DFT results

Q: What does PET-MAD-S 1.6 (machine-learned potential) give for IrSbSe (#31)?
A: The lowest optical-branch frequency at the BZ center (negative for an imaginary mode) is 96.20 cm⁻¹.